DFT results

1. ordered In0.75Ga0.25Se0.75S0.25, nanosheet, biaxially strained in plane by -1.5%: DFT-r2SCAN (remark: doubtful) direction-averaged hole mass m_h (harmonic mean) 8.761 m0